Calculated properties

YAlCO [P63mc]
functional: r²SCAN
mean electron mass: 0.51 m_e

AgZrTeO<sub>6</sub> [C2/c]
functional: r²SCAN
mean electron mass: 2.40 m_e

EuAl2Se4 [Cccm]
functional: r²SCAN+rVV10
mean electron mass: 0.65 m_e

CH4NaO7P2Sm [P21/c]
functional: r²SCAN+rVV10
mean electron mass: 0.64 m_e

CsSrNbO<sub>4</sub> (cesium strontium niobium oxide) [P2<sub>1</sub>/m]
functional: r²SCAN
mean electron mass: 0.60 m_e

Cs2PdSe2 [Immm]
functional: r²SCAN+rVV10
mean electron mass: 1.30 m_e

Sr<sub>7</sub>Hf(BO<sub>3</sub>)<sub>6</sub> [R-3]
functional: r²SCAN
mean electron mass: 0.72 m_e

Suzuki-type Na<sub>6</sub>CdCl<sub>8</sub>
functional: r²SCAN
mean electron mass: 0.53 m_e

CdGaSbSe [R3m]
functional: r²SCAN+rVV10
mean electron mass: 0.07 m_e

CaHf<sub>15</sub>O<sub>31</sub> (calcium hafnium oxide) [P1]
functional: r²SCAN
mean electron mass: 3.50 m_e

NiSnF<sub>4</sub> (nickel tin fluoride) [C2]
functional: r²SCAN+U+rVV10
mean electron mass: 1.40 m_e

K<sub>8</sub>As<sub>2</sub>Se [Immm]
functional: r²SCAN+rVV10
mean electron mass: 0.22 m_e

francium peroxide [Immm]
functional: r²SCAN+rVV10
mean electron mass: 0.53 m_e

KTl3F6 [P21/c]
functional: r²SCAN
mean electron mass: 1.60 m_e

Ra2CuWO6 [I4/mmm]
functional: r²SCAN
mean electron mass: 3.00 m_e

Rb<sub>3</sub>MgHg<sub>2</sub>F<sub>9</sub> (rubidium magnesium mercury fluoride) [P-3m1]
functional: r²SCAN
mean electron mass: 0.51 m_e

C14H12BF2NO2 [Cc]
functional: r²SCAN+rVV10
mean electron mass: 12.00 m_e

CsBiCdCl<sub>6</sub> (cesium bismuth cadmium chloride) [P312]
functional: r²SCAN+rVV10
mean electron mass: 1.60 m_e

Sr2InO3F [P4/nmm]
functional: r²SCAN
mean electron mass: 0.38 m_e

Cs<sub>2</sub>RbFe(CN)<sub>6</sub> [P2<sub>1</sub>/c]
functional: r²SCAN
mean electron mass: 31.00 m_e

Rb<sub>3</sub>GaO<sub>3</sub> (rubidium gallium oxide) [C2/m]
functional: r²SCAN
mean electron mass: 0.40 m_e

Rb<sub>4</sub>MnBr<sub>7</sub> (rubidium manganese bromide) [C2/m]
functional: r²SCAN+U+rVV10
mean electron mass: 7.60 m_e

CsZn4(BO3)3 [P2/c]
functional: r²SCAN
mean electron mass: 0.47 m_e

C<sub>18</sub>H<sub>12</sub>Cl<sub>3</sub>OP [P-1]
functional: r²SCAN+rVV10
mean electron mass: 7.10 m_e